DFT results

## MnFe2Pb3 in Cmmm
DFT (r2SCAN) results
magnetic moment: 1.6 μB per atom

## diiron silicide in No. 164, +0.8% uniaxial strain along [0001]
LDA+SOC results
magnetic moment: 0.6 μB per atom

## chromium tungsten nitride (CrWN2) in No. 160, spins up-up-down
DFT (LDA) results
magnetic moment: 0.1 μB per atom

## Mn-Fe-Ni-Pt compound Mn3Fe9NiPt2 in No. 8
DFT (PBEsol) results
remark: doubtful
magnetic moment: 1.0 μB per atom